* Ni4TaHfSi4 in Cmmm, no. 65, external pressure of 10 GPa: r2SCAN lowest ω_opt(Γ) (< 0 if imaginary) 105.2 cm-1
* In2NaI3 in Immm, no. 71: MACE-MPA-0 (machine-learned potential) lowest ω_opt(Γ) (< 0 if imaginary) 21.89 cm-1